At the ωB97M-V/SMD//B3LYP-D4 level, the first activated complex formed as HF splits the gallium–nitrogen bond of Ga(OH)F(H2O)-NHGa(OH)2(H2O) (a cluster mimicking GaN) in aqueous solution (3 further explicit waters, etchant at 1 mol/L, a path on which the metal first binds the new group; at this point: Ga-F forms) shows a Ga(central)–N(leaving) Wiberg index of 0.56, an intrinsic atomic orbital (IAO) charge on the Ga center of 1.40 e, an IAO charge on the leaving N of -0.95 e and a Wiberg bond order of the Ga–F bond being formed of 0.09.
At the RPBE ΔSCF on r2SCAN+rVV10 geometries level, a surface Ti atom (bonded to 5 N, and to Cl of the adsorbate; level with the adsorbate-free surface's top heavy atom) beside reacted SiH3Cl (split into SiH3 (on N and Ti) and Cl (on Ti)) on bare TiN (100) substrate (coverage 0.86 × 10¹⁴ cm⁻²) (remark: its lab check passed, but had no case like this; its calibration, in a metal, may not carry over; other products may be lower) shows a Ti 2p3/2 core-level binding energy relative to E_F (calibrated against one experimental peak) of 454.91 eV.
At the ωB97M-V/SMD//B3LYP-D4 level, the wet-etch reaction in which aqueous F⁻ breaks the Si-Si bond of silicon modeled as a SiF3-Si(OH)3 cluster (3 extra explicit H2O, [etchant] = 1 M, associative alternative to the lowest pathway found) (remark: this method missed its lab check; rough, as a constrained structure stands in for a saddle) shows an effective activation Gibbs energy at 25 °C (maximum rise above the lowest preceding minimum, reactants included) of 95.2 kJ mol⁻¹.
At the binary-encounter-Bethe (BEB) theory on G0W0 levels//ωB97X-D3(BJ) level, gaseous Rh(EtCp)(C2H4)2 (name: (ethylcyclopentadienyl)bis(ethylene)rhodium) (remark: not checked against measurements) shows a total EI cross section (50 eV) of 36.2 Å², a total EI cross section (70 eV) of 37.8 Å², a total EI cross section (100 eV) of 36.4 Å², a total EI cross section (200 eV) of 28.7 Å², a total EI cross section (500 eV) of 16.8 Å² and a total EI cross section (1000 eV) of 10.1 Å².
At the RPBE ΔSCF on r2SCAN+rVV10 geometries level, a surface Ta atom (bonded to H and 3 N, and to Si of the adsorbate; level with the adsorbate-free surface's top heavy atom) beside reacted SiMe3(NMe2) (split into C4H12NSi (on Ta), CH2 (on Ta) and H (on Ta)) on bare θ-TaN(0001), ending in Ta (coverage 1.12 × 10¹⁴ cm⁻²) (remark: its lab check passed, but had no case like this; the surface is metastable, as it has a lower form; its calibration, in a metal, may not carry over; other products may be lower) shows a Ta 4f7/2 core-level binding energy relative to E_F (calibrated against one experimental peak) of 22.55 eV.
According to DFT-r2SCAN, CdSe (P63mc) (wurtzite structure, in tension along [2-1-10], other stresses relaxed) has a tensile modulus at low strain of 43 GPa.
According to ωB97M-V/C-PCM//B3LYP-D4, Ti-N cleavage by aqueous H2PO4⁻ etchant on surface-oxidized Ti nitride (surface cluster model Ti(OH)3-NHTi(OH)3) (alternative path (not the lowest found) with the incoming ligand adding to the metal first, 3 extra explicit waters, 1 M etchant) (remark: this method missed its lab check; the metal has fewer neighbors than in many solids, so may react far more easily than its film; the metal may hold too few waters; ωB97M-V's barriers on metals are below measured ones; forms with a further bridge, which can be much lower, were left out) has an effective activation Gibbs energy at 25 °C (maximum rise above the lowest preceding minimum, reactants included) of 48.3 kJ mol⁻¹.
At the harmonic transition-state theory on optB88-vdW//rev-vdW-DF2 level, the reaction AlH(CH3)2* → AlH(CH3)* + CH3* on Al/Ni-terminated NiAl(110) precovered with 22.4 Ni per nm² (0.94 nm² cell) (remark: the same calculation in rev-vdW-DF2 missed its lab check on clean surfaces' barriers; an adsorbed state may be short-lived; the surface itself rearranges; the program warned about an electronic state; the layer rearranges into a lower form than its reference) shows a 300 °C reverse rate constant per site at unit coverages, log10(k/s⁻¹) of 6.8.
At the LAK on r2SCAN geometries level, an O atom (bonded to 1 In and 2 Ga; 2.65 Å from the defect) at an O vacancy (charge +2; the missing O was bonded to 1 In, 1 Ga and 1 Zn; nearest metals Zn at 2.3 Å, In at 2.4 Å, Ga at 2.6 Å, In at 3.0 Å and In at 3.2 Å) in a-InGaZnO (In:Ga:Zn = 2:3:1) (remark: such values missed their lab check; a learned potential made the glass; includes a lasting rearrangement of the glass; the sign means little, as η is near 1) shows a C_Q(¹⁷O) of 4.16 MHz.
At the PBE0-D3(BJ)//ωB97X-D3(BJ) level, the product complex for the gas-phase ligand-exchange reaction Rh(CH3)F5 + Al(CH3)3 → Rh(CH3)2F4 + Al(CH3)2F (spin multiplicity 4) (remark: not checked against measurements; a species has a lower, rearranged form; a species is a high-lying quartet, not what would really form) shows an enthalpy change from the free reactants at 298 K of -548.1 kJ mol⁻¹.
According to HSE06 on r2SCAN+rVV10 geometries, La+W co-substituted Hf0.5Zr0.5O2 with the tetragonal P42/nmc structure (cation-site fractions: 6.25% La, 3.12% W) (unstressed, disorder represented by a single Zr15Hf14La2WO64 quasirandom cell) (remark: not checked against measurements) has a HOMO energy relative to the polar Pca2_1 phase, anion-aligned of -0.08 eV and a CBO with respect to the polar Pca21 phase, aligned at the anions of 0.21 eV.
At the PBEsol ΔSCF on r2SCAN+rVV10 geometries level, an O atom (in CO; bonded to C) of the adsorbed product of the step CoCp(CO)2 → Co(C5H5)(CO)* + CO* on bare Ni(111) (coverage 1.20 per nm²) (remark: not checked against measurements; the product may have lower forms) shows an E_B(O 1s) plus adsorbate-free surface work function, minus E_B of O bonded to C in gaseous CoCp(CO)2 of -2.89 eV.
At the rev-vdW-DF2 level, Ir 3-mer on clean Ge(100) reconstructed p(2×2) with buckled dimers (putative ground state, reactive adsorption included) (remark: the same calculation in r2SCAN+rVV10 missed its lab check; may include a change of the surface itself; an atom lies within the surface; the lowest form lies wholly beneath the top layer; it reacts with the surface, and a lower structure may well be missing) shows an energy per atom to break the cluster up completely into isolated adatoms on the surface of 0.36 eV.
According to r2SCAN+rVV10, wz-GaN:Ca,Zr with 16.7% Ca and 16.7% Zr as percentages of all cation sites ((0001) film, equibiaxial strain 0%, one SQS realization, cell contents Ga32Ca8Zr8N48) has an average effective coordination number of N of 3.6 and an average bond length l_av of N of 1.998 Å.
At the DFT-r2SCAN level, a-Ga-Zn-O (Ga:Zn = 1:1) containing an O_i defect (charge -1, with O bonded to Ga at 1.83 Å, Ga at 1.94 Å) (remark: a learned potential made the glass; a lower form of another sort isn't counted; the holes would rather be in the valence band) shows a net Bader charge of that oxygen atom of -1.03 e.
At the r2SCAN + harmonic transition-state theory level, a C dangling bond (backed by three Si) near the interface of SiO2 on the polar faces of 4H-SiC (0.8 Å into the 4H-SiC from interface 2, the C face, (000-1), of 4H-SiC against SiO2, total charge +1, reaction: C-H → bare C + H on a nearby anion) (remark: one path at one site in one model; the products have a lower arrangement; only H's modes are counted; no tunnelling; the same calculation in HSE06 missed its lab check) shows a hydrogen-to-deuterium isotope effect on the backward reaction rate at 125 °C of 4.3 and a hydrogen-to-deuterium isotope effect on the backward reaction rate at 400 °C of 2.6.